[r2SCAN+rVV10] single Ga atom on freestanding InSe monolayer with one Se vacancy in the top Se layer (remark: this method missed its lab check; a lower state that displaces an atom of the sheet isn't counted): E_ads at the most favorable site, referenced to the isolated atom, positive for binding = 2.23 eV, formation energy at the most stable site, referenced to bulk Ga = 0.80 eV, relative energy of the deepest site (zero: adatom on pristine sheet) = -1.20 eV
[rev-vdW-DF2 on r2SCAN+rVV10 geometries] single H atom on a freestanding h-BN monolayer with one N vacancy, relaxed defect asymmetric between its two sides, one designated the upper (remark: barely checked against measurements): adsorption energy E_ads at the most favourable site (referenced to the free atom, positive means bound) = 4.10 eV, deepest-site binding energy relative to ½ H2 (negative if favourable) = -1.68 eV, change in adsorption energy from the pristine sheet to the deepest site, negative if more strongly bound = -4.03 eV
[RPBE on rescaled r2SCAN geometries] iridium (Ir) (Fm-3m, No. 225), Cl-O pair (both atoms off-center substitutionals on Ir sites), periodic simulation cell of 108 sites (remark: the same calculation in r2SCAN missed its lab check on indium's pairs in Cu and Ag; may include binding to the vacancies beside the guests; the two sharing one site, which wasn't tried, may be lower; the interaction reaches far, so further shells and periodic images may matter): binding energy of the lowest-energy configuration found (positive = attractive) = 1.717 eV
[PBEsol on rescaled r2SCAN geometries] Ru (P63/mmc), Si-F pair (Si on Ru's site and F off-centre on a vacant Ru site), 96-site supercell, 2.91 Å apart, on lattice sites 2.71 Å apart, sharing 1 host neighbour, F beside 3 Ru (remark: the same calculation in r2SCAN missed its lab check on indium's pairs in Cu and Ag; may include binding to the vacancy beside F; the interaction reaches far, so further shells and periodic images may matter): binding energy (positive for attraction) = 0.329 eV
[PBEsol on rescaled r2SCAN geometries] Mo (Im-3m), B-H pair (interstitial B and interstitial H), 108-site supercell (remark: not checked against measurements): binding energy of the lowest-energy configuration found (positive = attractive) = 0.086 eV
[RPBE on rescaled r2SCAN geometries] NiSi (Pnma), Pt-C pair (Pt on Ni's site and C off-centre on a vacant Ni site), MnP type structure, 96-site supercell, 3.47 Å apart, on lattice sites 3.34 Å apart, sharing 1 host neighbour, C beside 4 Si and 1 Ni (remark: not checked against measurements; may include binding to the vacancy beside C; the interaction reaches far, so further shells and periodic images may matter): binding energy (positive for attraction) = 0.099 eV
[rev-vdW-DF2 on r2SCAN+rVV10 geometries] one Cd atom on a free-standing 1H-WS2 monolayer with an S tetravacancy, two adjacent sites vacant in both the top and bottom faces (remark: the same calculation in r2SCAN+rVV10 missed its lab check): E_ads at the most favorable site, referenced to the isolated atom, positive for binding = 0.17 eV, saddle-point energy for permeation relative to the free atom = 3.00 eV, relative energy of the deepest site (zero: adatom on pristine sheet) = -0.01 eV, energy at the top of the pass-through path measured from the adatom state on the pristine monolayer = 3.17 eV
[RPBE-D3(0) on r2SCAN+rVV10 geometries] lone O atom on free-standing graphene with a 90°-rotated C-C bond (Stone-Wales defect) (remark: barely checked against measurements): adsorption energy E_ads at the most favourable site (referenced to the free atom, positive means bound) = 3.35 eV, deepest-site binding energy relative to ½ O2 (negative if favourable) = -0.46 eV, change in adsorption energy from the pristine sheet to the deepest site, negative if more strongly bound = -1.53 eV
[DFT (r2SCAN)] nickel monoaluminide (NiAl) (Pm-3m, No. 221), F-O pair (both atoms off-center substitutionals on Ni sites), CsCl-type structure, 108-site supercell, pair separation 2.39 Å (ideal site separation 4.05 Å), 2 shared host neighbours, F coordinated by 2 Al, O by 4 Al and 1 Ni (remark: not checked against measurements; may include binding to the vacancies beside the guests; the interaction reaches far, so further shells and periodic images may matter): binding energy (positive for attraction) = 0.546 eV
[RPBE on r2SCAN+rVV10 geometries] one Na atom on free-standing monolayer 1H-MoS2 with two S vacancies, one in each face and as close as they can be, at 6% biaxial tension (remark: the same calculation in r2SCAN+rVV10 missed its lab check): E_ads at the most favorable site, referenced to the isolated atom, positive for binding = 2.21 eV, relative energy of the deepest site (zero: adatom on pristine sheet) = -0.48 eV
[r2SCAN+rVV10 on rev-vdW-DF2 geometries] single Hf atom on freestanding monolayer 1H-TaS2 with an O_S substitutional defect in the upper face (remark: this method missed its lab check; noisy, as this method makes the sheet falsely magnetic): E_ads at the most favorable site, referenced to the isolated atom, positive for binding = 7.74 eV, saddle-point energy for permeation relative to the free atom = -4.38 eV, relative energy of the deepest site (zero: adatom on pristine sheet) = -0.71 eV, energy at the top of the pass-through path measured from the adatom state on the pristine monolayer = 2.64 eV
[r2SCAN+rVV10] isolated Cr atom on suspended defect-free single-layer 2H-WSe2, strained 6% biaxially in tension (remark: this method missed its lab check): E_ads at the most favorable site, referenced to the isolated atom, positive for binding = 1.80 eV, formation energy at the most stable site, referenced to bulk Cr = 1.95 eV